Simulation summary

1. FeLaRhSi2 [P4/nmm]: r2SCAN meta-GGA ρ 6.77 g cm⁻³, signed distance to the hull of all other phases (positive above) 17 meV per atom, atomization energy per atom 5.49 eV per atom, electronic DOS g(EF) 0.39 per eV per atom